gaseous HfCp2H, name: bis(cyclopentadienyl)hydridohafnium; G0W0@ωB97X-D3(BJ)//ωB97X-D3(BJ) (remark: not checked against measurements); IE of occupied level 7, numbered from the top with degenerate levels merged: 13.8 eV; IE of occupied level 8, numbered from the top with degenerate levels merged: 13.9 eV; IE of occupied level 9, numbered from the top with degenerate levels merged: 17.6 eV; IE of occupied level 10, numbered from the top with degenerate levels merged: 18.1 eV; IE of occupied level 11, numbered from the top with degenerate levels merged: 22.6 eV; IE of occupied level 12, numbered from the top with degenerate levels merged: 26.9 eV
bare Co(0001), In atom (bonded to 3 Co of the surface) of reacted InCl3 (split into In (on Co) and 3 × Cl (on Co)), coverage 1.19 per nm²; RPBE ΔSCF on r2SCAN+rVV10 geometries (remark: its lab check passed, but had no case like this; its calibration, in a metal, may not carry over; other products may be lower); In 3d5/2 BE (vs. E$_{F}$, one-point calibration to experiment): 443.90 eV
amorphous oxide with a metal composition of In:Ga:Zn = 2:3:1, O atom (bonded to 1 In and 2 Ga; 2.52 Å from the defect) at interstitial H (charge +1; as a hydroxyl; nearest metals Ga at 2.6 Å, Ga at 2.6 Å, In at 2.7 Å, Zn at 2.8 Å and Ga at 2.8 Å); r²SCAN (remark: such values missed their lab check; a learned potential made the glass; includes a lasting rearrangement of the glass); ¹⁷O QCC (C_Q): 3.64 MHz; asymmetry parameter of the nuclear quadrupole interaction: 0.70
V_As defect in the vicinity of the interface between Al$_{2}$O$_{3}$ and the Ga-terminated (001) surface of GaAs, 7.6 Å into the GaAs from interface 1, the upper cation-terminated (001) face of GaAs against Al$_{2}$O$_{3}$, site bonded to 4 Ga; TASK (remark: one site in one model; the defect moves or rebonds away from this site; not converged with the cell's size; the same calculation in HSE06 missed its lab check); effective Hubbard correlation energy U of the defect at charge -1: 0.81 eV; effective Hubbard correlation energy U of the defect at charge -2: -0.62 eV
SiI$_{3}$OCH$_{3}$ adsorbate on the Si termination of HfSi(210) (axis convention b < c < a); detailed balance with unit sticking on optB88-vdW//rev-vdW-DF2 (remark: the same calculation in rev-vdW-DF2 missed its lab check on binding energies; an adsorbate has partly split; some starts fell apart, so it may be short-lived); log10 k$_{des}$(200 °C) in s⁻¹: -12.5; log10 k$_{des}$(300 °C) in s⁻¹: -7.4; log10 k$_{des}$(400 °C) in s⁻¹: -3.9
α-cristobalite SiO2(101) with 4.9 single silanols per nm², reaction O-H* + B(NMe2)3 → O-B(NMe2)2* + HNMe2 (first ligand exchange), 1.63 nm² cell; transition-state theory on HSE06-D3(BJ)//r2SCAN+rVV10 with a ωB97M-V cluster correction (remark: r2SCAN+rVV10 missed its lab check on barriers; a lower path may exist); log10 k for the surface reaction of the adsorbed reactant (k in s⁻¹, 100 °C): 4.7; log10 k for the surface reaction of the adsorbed reactant (k in s⁻¹, 200 °C): 6.3; log10 k for the surface reaction of the adsorbed reactant (k in s⁻¹, 300 °C): 7.3; log10 k for the surface reaction of the adsorbed reactant (k in s⁻¹, 400 °C): 8.1
bare, unpassivated amorphous Al$_{2}$O$_{3}$, O atom (bonded to H and C, and to Al of the surface) of intact adsorbed acetylacetone (enol), adsorbate coverage of 0.90 per nm²; HSE06 ΔSCF on r2SCAN+rVV10 geometries (remark: one small patch, and a learned potential made the glass; at best metastable, as a reacted form is lower); O 1s core ionization energy (relative to the vacuum level of the surface with no adsorbate, calibrated using one experimental peak): 539.32 eV; O 1s core-level shift with respect to the substrate line: 2.49 eV
Ru(0001) covered by a quarter monolayer of hcp-hollow O in a (2×2) structure, band of the symmetric N-C stretch of CH3 bonded to N (4 modes per cell) at the reacting site after the step Hf(NMe2)4 → Hf(NMe2)3* + NMe2*, in-plane cell area of 1.0 nm²; rev-vdW-DF2 (remark: not checked against measurements; the product may have lower forms); IR intensity per cell from the dynamic dipole normal to the surface: 47 km/mol
hydroxylated monoclinic HfO2(-111), with 2.3 terminal OH and 2.3 bridging OH per nm², Hf atom (bonded to 12 C) of intact adsorbed HfCp2Me2, coverage 0.76 per nm²; HSE06 ΔSCF on r2SCAN+rVV10 geometries (remark: its lab check passed, but had no case like this; its calibration, in a metal, may not carry over; less sure for a transition metal in a compound); Hf 4f7/2 core ionization energy (relative to the vacuum level of the surface with no adsorbate, calibrated using one experimental peak): 20.85 eV
wurtzite AlN in P63mc, Cd on Al's site, charge 0, spin 1/2, about C3v symmetry, nucleus: Al with 4 N at 1.87 to 1.90 Å, 1.9 Å from the atom with the most spin, mean of 3 alike; HSE (remark: the isotropic part lacks core polarization); smallest-magnitude principal component of A(²⁷Al): -20.8 MHz; intermediate-magnitude principal value of the ²⁷Al hyperfine tensor: -22.8 MHz; ²⁷Al principal hyperfine constant A$_{ii}$ (largest in magnitude): -23.4 MHz
GaP (gallium monophosphide), gallium-site hafnium, net spin moment: 1 μB for charge 0, 2 μB for charge -1; HISS (remark: this method missed its lab check); acceptor ionization energy (0/−): 2.42 eV; (0/−) defect level below the bottom of the conduction band: 0.12 eV
gaseous MnCp(CO)(OH2), name: aqua(carbonyl)(cyclopentadienyl)manganese; PBE0-D3(BJ)//ωB97X-D3(BJ) (remark: not checked against measurements; a ground state's spin is unsure); VIE: 6.06 eV; adiabatic ionization potential: 5.59 eV; EA_v: 0.28 eV; adiabatic electron affinity EA_ad (anion fragments into a weakly bound complex): 0.86 eV
argon at a Σ = 17 (410)[001] symmetrical tilt boundary in an fcc copper bicrystal, 1 solute atom per 0.79 nm²; RPBE (remark: the same calculation in r2SCAN missed its lab check); segregation energy at the most stable site, relative to a substitutional site in bulk Cu (negative = favorable segregation): -1.84 eV
Si–O bond cleavage in Si(OSiH$_{3}$)(OH)$_{2}$-OH (SiO$_{2}$ cluster model) by HO$_{2}$⁻ in aqueous solution with the anion's O–O bond left intact, extra explicit waters: 3, etchant: 1 M, mechanism: associative; r2SCAN-D4/SMD//B3LYP-D4 (remark: this method missed its lab check); activation free energy at 25 °C (largest rise from the reactants or any earlier minimum): 67.1 kJ/mol; common logarithm of the transition-state theory (TST) rate per bond per second in 1 molar etchant at 25 °C: 1.0
Si in Fd-3m, Be on Si's site at the perfect 60° dislocation, Burgers vector 1/2⟨110⟩, line along ⟨110⟩, glide plane (111), core structure: glide set, with a 5/7 ring and its core atoms paired along the line, one defect per 15.4 Å of line; r²SCAN (remark: this method missed its lab check); E$_{b}$ to the dislocation (E$_{b}$ > 0 attractive), E$_{F}$ − E$_{VBM}$ = 0.21 eV: 1.16 eV; E$_{b}$ to the dislocation (E$_{b}$ > 0 attractive), E$_{F}$ − E$_{VBM}$ = 0.34 eV: 0.97 eV
ordered AlSb$_{0.5}$As$_{0.5}$ in No. 115, gold at an interstitial site, ordered alloy; r2SCAN+rVV10; net atomic charge of Au from Bader analysis, defect charge state +1: -0.93 e; net atomic charge of Au from Bader analysis, defect charge state -1: -1.38 e
TiAlN2 in I41/amd, Bi migration by the vacancy mechanism, an ordered alloy, on N's site, paired with a vacancy of N; optB86b-vdW on r2SCAN geometries (remark: the same calculation in r2SCAN missed its lab check); activation energy of diffusion at a fixed vacancy concentration: 2.32 eV
Hf adatom on free-standing monolayer 2H-MoSe$_{2}$; HSE (remark: the same atoms are lower as another defect; a charge is only barely stable; such values missed their lab check); acceptor ionization energy (0/−): 1.85 eV; (0/−) defect level below the bottom of the conduction band: 0.13 eV; defect level ε(0/-1) with respect to the vacuum level: -3.88 eV
layered hexagonal GaN alloyed with Ca and Ge (25% and 25% of the cation sublattice, respectively), flat layers imposed, fully relaxed Ga$_{24}$Ca$_{12}$Ge$_{12}$N$_{48}$ supercell, one special quasi-random structure; r2SCAN+rVV10; average Bader charge of Ga: 1.64 e; average Bader charge of Ca: 1.45 e; average Bader charge of Ge: 2.01 e; average Bader charge of N: -1.69 e
the reaction Ir(EtCp)(cod)* → Ir(EtCp)* + cod* on Ir(211) precovered with 7.7 NH per nm², 1.82 nm² cell, cod: 1,5-cyclooctadiene; optB88-vdW//rev-vdW-DF2 (remark: the same calculation in rev-vdW-DF2 missed its lab check on clean surfaces' barriers; an adsorbed state may be short-lived; the path may rise further; only an estimate, as no saddle converged); E$_{a}$ from the adsorbed reactant: 2.24 eV
HfF4(100), ligand transfer F* + Sn(CH3)4 → CH3* + SnF(CH3)3, which hands CH3 to a top Hf atom (originally bonded to 6 F), 1.52 nm² cell; rev-vdW-DF2//r2SCAN+rVV10 (remark: not checked against measurements); energy of the most strongly bound state found relative to the separated reactants: -0.50 eV; reaction energy from the most strongly bound state found to the separated products: 1.68 eV
amorphous oxide with a metal composition of In:Ga:Zn = 3:1:1, Zn atom (neighbours O at 1.93, 2.06, 2.07 and 2.08 Å; nearest metal In at 3.06 Å; 3.12 Å from the defect) at an O vacancy holding one H (charge 0; as H on metal; the missing O was bonded to 2 In and 2 Zn; nearest metals Zn at 1.9 Å, In at 2.3 Å, In at 2.3 Å, Zn at 2.5 Å and Zn at 3.1 Å); r²SCAN (remark: a learned potential made the glass; it may ionize in a larger cell; this form is never the stable one in HSE06); l = 0 component of the spin population in the atom's PAW augmentation sphere: 0.018 electrons; spin-up minus spin-down p occupancy of the atom's PAW sphere: 0.012 electrons; n$_{d}$↑ − n$_{d}$↓ in the atom's PAW sphere: 0.007 electrons
SiMe3Cl adsorbed on bare WC(0001), ending in W, intact molecule, surface coverage 1.14 nm^-2; rev-vdW-DF2 (remark: at best metastable, as a reacted form is lower in r2SCAN+rVV10); min. d(Cl–W), adsorbate Cl to surface W: 2.67 Å
4H-carborundum in No. 186, chlorine–oxygen defect pair (Cl$_\text{C}$–O$_\text{i}$), 4H polytype, charge -1, on the C site with 4 Si at 1.89 Å, atom: Si with 3 C at 1.86 Å, 1 Cl at 2.31 Å and 2 Si at 2.45 to 2.46 Å, 2.3 Å from the defect; PBEsol ΔSCF on r2SCAN geometries (remark: such values missed their lab check; the frozen core may make Si's shifts 10 to 20% too large); Si 2p XPS chemical shift vs. the equivalent site in the defect-free crystal: -1.36 eV; Si 2p BE shift referenced to the mean over Si sites in the pristine host: -1.34 eV
hydroxylated β-Ga$_{2}$O$_{3}$(010) surface with 5.8 terminal and 5.8 bridging OH groups per nm², O atom (bonded to C, and to Ga of the surface; accepting an H bond from O) of intact adsorbed HCOOH, adsorbate coverage of 0.73 per nm²; PBEsol ΔSCF on r2SCAN+rVV10 geometries (remark: not checked against measurements; partly dissociated, with a bond stretched by over 18%; at best metastable, as a reacted form is lower); O 1s binding energy shift relative to O bonded to C in gas-phase HCOOH: -1.15 eV
the sublimation CdBr2(s) → CdBr2(g), layered structure, space group P63mc, 2 formula units per primitive cell; rev-vdW-DF2 (remark: this method missed its lab check on differences between like compounds; probably too high, as the crystal has no thermal expansion or disorder); sublimation entropy ΔS$_{sub}$ at 298 K and 1 bar: 169 J/(mol K)
the reaction ScCp3(g) + SiH4(g) → ScSi(s) + 3 CpH(g) + 1/2 H2(g); RPBE//rev-vdW-DF2 (remark: this method missed its lab check, putting depositions too far uphill); reaction energy (electronic): 0.81 eV; Gibbs free energy of reaction at 200 °C and 1 bar partial pressure of each gas: -0.27 eV; Gibbs free energy of reaction at 300 °C and 1 bar partial pressure of each gas: -0.51 eV; Gibbs free energy of reaction at 400 °C and 1 bar partial pressure of each gas: -0.74 eV
shorted capacitor of tetragonal (P42/nmc) Hf0.5Zr0.5O2 (100) between O-ended RuO2(100) electrodes, 8 cation planes thick, ordered alloy, clamped to the polar phase's lattice, pseudocubic indices, fourfold axis in the plane along the polar phase's long axis, rutile RuO2 strained to fit the film, abrupt single-domain model; LDA on r2SCAN+rVV10 geometries (remark: not checked against measurements; an electrode reconstructed; an energy is sensitive to spin; the reference film became distorted at an interface); energy difference ΔE with respect to the equivalent polar-film capacitor: -9 meV per formula unit; part of the energy relative to the polar capacitor that comes from the two interfaces and the field: -0.64 J/m^2
Li at the Σ9 (114)[1-10] symmetric tilt grain boundary in bcc Mo, one solute atom per 0.84 nm²; r²SCAN (remark: not checked against measurements); E(solute at its most stable site on either fracture surface) − E(solute on a substitutional site in bulk Mo): -2.26 eV
CdTe (cadmium(II) telluride), cadmium-site gold, net spin moment: 1 μB for charge 0, 0 μB for charge -1; r²SCAN (remark: such energies were too low in their lab check); vertical emission energy for radiative electron capture at charge state 0: 0.80 eV; vertical photoionisation energy for electron release from charge state -1: 1.00 eV; E$_{em}$ for hole capture at q = -1 (vertical, if radiative): 0.18 eV; vertical photoionization energy for hole emission from charge state 0: 0.37 eV
WN (tungsten mononitride) in No. 221, zirconium interstitial migration; r²SCAN (remark: not checked against measurements; a lower path may be missing); migration barrier in all three dimensions: 6.35 eV; formation energy of the highest transition state for Zr migration, referenced to bulk Zr: 5.33 eV
thermal MoSi2 ALD cycle Mo(CO)6/purge/Si3H8/purge on Si-terminated hex-MoSi2(10-11), doses: 10 Pa for 2 s then 100 Pa for 10 s, with 5 s purges; a mean-field microkinetic model on optB88-vdW//rev-vdW-DF2 (worse than guessing on published processes) (remark: this model missed its lab check; the model has no sink for the precursor's carbon, so any that stays limits growth; no growth of MoSi2; that may be false, as this functional puts deposition too far uphill); net Mo loading per cycle at T = 400 °C: 0.00 atoms/nm²; net Si loading per cycle at T = 400 °C: 0.00 atoms/nm²